DFT results

hybrid DFT (HSE06) predicts that the Na2HOBr (010) surface (space group P21/m) (5.6 Å film) has an electron affinity (EA) of 1.7 eV.

r²SCAN+D3(BJ) predicts that a sheet of UO2Br (space group Cmcm) (2 layers) has an electron affinity (EA) of 5.7 eV.

DFT-PBEsol gives the In3GaPAs3 (010) surface (space group Cm) (4.2 Å film) an electron affinity (EA) of 3.6 eV.

rVV10 gives neutral antisite lead on the tin sublattice in a sheet of PbSnSe2 (36-atom cell) (remark: doubtful) an electron affinity (EA) of 5.5 eV.

HSE06+D3(BJ) gives a sheet of MnS2O6F2 (space group P-3) (3 layers) an electron affinity (EA) of 1.7 eV.

DFT-PBEsol predicts that the (110) surface of InGaAs2 (space group I-42d) (10.4 Å film) has an electron affinity (EA) of 4.1 eV.

DFT-PBEsol predicts that the (11-20) surface of CsSrBr3 (space group R3c) (16.7 Å film) has an electron affinity (EA) of 2.5 eV.

DFT-PBEsol predicts that the double perovskite NaBa2O6I (110) surface (5.9 Å film) has an electron affinity (EA) of 3.3 eV.

HSEsol predicts that the (100) surface of CaPb4S5 (space group Immm) (8.3 Å film) has an electron affinity (EA) of 2.7 eV.

vdW-DF3-opt1 gives the YScIn2N4 (100) surface (space group I-4m2) (7.1 Å film) an electron affinity (EA) of 3.5 eV.

DFT-PBEsol predicts that a nanosheet of HfTiS2Se2 (space group Pm) (2 layers) has an electron affinity (EA) of 5.5 eV.

HISS+SOC gives the Sr2Pb (001) surface (space group Pnma) (5.0 Å film) an electron affinity (EA) of 2.4 eV.

DFT (r2SCAN) predicts that the MgCd2S3 (10-10) surface (space group P-3m1) (6.5 Å film) has an electron affinity (EA) of 3.9 eV.

HISS gives iridium incorporated on the rhodium sublattice in a sheet of RhSbS3 (1 in 8) an electron affinity (EA) of 4.5 eV.

DFT-PBEsol gives the (010) surface of CdSnAsSb (space group Cc) (4.5 Å film) an electron affinity (EA) of 4.2 eV.

DFT-PBEsol gives the Ba2AuN2 (010) surface (space group C2/c) (4.3 Å film) an electron affinity (EA) of 1.8 eV.